Calculations on YbSe4Br6 (space group #2) with r2SCAN+rVV10 yield a worst-axis resistivity scaling figure of merit ρ_0 × λ of 503 ×10⁻¹⁶ Ω m² and a spin polarisation of the current of 100 %. Calculations on ZnGeAsP (space group R3m) with r2SCAN meta-GGA yield a worst-axis resistivity scaling figure of merit ρ_0 × λ of 857 ×10⁻¹⁶ Ω m². Calculations on Sr4Pt2Zn3 (space group C2/m) with r2SCAN meta-GGA yield a worst-axis resistivity scaling figure of merit ρ_0 × λ of 37.3 ×10⁻¹⁶ Ω m². With r2SCAN meta-GGA, we obtain for Sc4Au2In5 (space group #10) a worst-axis resistivity scaling figure of merit ρ_0 × λ of 32.7 ×10⁻¹⁶ Ω m². Calculations on LaNi9Zn2 (space group #127) with r2SCAN meta-GGA yield a worst-axis resistivity scaling figure of merit ρ_0 × λ of 18.8 ×10⁻¹⁶ Ω m² and a spin polarisation of the current of 66 %. Calculations on V6Ge2P (space group #189) with r2SCAN meta-GGA yield a worst-axis resistivity scaling figure of merit ρ_0 × λ of 38.6 ×10⁻¹⁶ Ω m² and a spin polarisation of the current of 49 %. With r2SCAN meta-GGA, we obtain for V6Mo5Cr (space group #65) a worst-axis resistivity scaling figure of merit ρ_0 × λ of 12.5 ×10⁻¹⁶ Ω m². Calculations on PtV2Te6 (space group #12) with r2SCAN+rVV10 yield a worst-axis resistivity scaling figure of merit ρ_0 × λ of 241 ×10⁻¹⁶ Ω m². Calculations on La2Mg3 (space group #123) with r2SCAN meta-GGA yield a worst-axis resistivity scaling figure of merit ρ_0 × λ of 34.7 ×10⁻¹⁶ Ω m² and a spin polarisation of the current of 3 %. Calculations on RbCr2SnO8 (space group #12) with r2SCAN+U yield a worst-axis resistivity scaling figure of merit ρ_0 × λ of 780 ×10⁻¹⁶ Ω m² and a spin polarisation of the current of 100 %. With r2SCAN meta-GGA, we obtain for Mg2VPd8 (space group #12) a worst-axis resistivity scaling figure of merit ρ_0 × λ of 25.9 ×10⁻¹⁶ Ω m². With r2SCAN meta-GGA, we obtain for Mg3HfNi8 (space group #160) a worst-axis resistivity scaling figure of merit ρ_0 × λ of 10.8 ×10⁻¹⁶ Ω m². With r2SCAN+rVV10, we obtain for Y8PtGe3Te4 (space group #166) a worst-axis resistivity scaling figure of merit ρ_0 × λ of 53.3 ×10⁻¹⁶ Ω m². Calculations on Hf5Ru4Ag (space group #123) with r2SCAN meta-GGA yield a worst-axis resistivity scaling figure of merit ρ_0 × λ of 41.5 ×10⁻¹⁶ Ω m². Calculations on Pd2BiSb (space group Pbcm) with r2SCAN meta-GGA yield a worst-axis resistivity scaling figure of merit ρ_0 × λ of 13.6 ×10⁻¹⁶ Ω m². Calculations on V4WAl (space group #65) with r2SCAN meta-GGA yield a worst-axis resistivity scaling figure of merit ρ_0 × λ of 19.3 ×10⁻¹⁶ Ω m².